First-principles data

Formula; Space group; Case; Theory; Seebeck coefficient at 600 K and an electron concentration of 10¹⁹ cm⁻³ (scattering rate proportional to the DOS) [μV/K]; Thermoelectric power for 10¹⁹ holes/cm³ at 600 K in the DOS scattering model [μV/K]
intermetallic Rb₂AuBi; #63; temperature: 600, doping: 19; scattering in proportion to the density of states in r2SCAN; -172; 490
BaMg₂Sb₂ (barium magnesium antimonide); #164; temperature: 600, doping: 19; scattering in proportion to the density of states in r2SCAN with spin-orbit coupling; -365; 260
intermetallic K₂AgBi; #63; temperature: 600, doping: 19; scattering in proportion to the density of states in PBEsol; -126; 454
K₃Au₃P₂ (potassium gold phosphide); #166; temperature: 600, doping: 19; scattering in proportion to the density of states in r2SCAN; -267; 421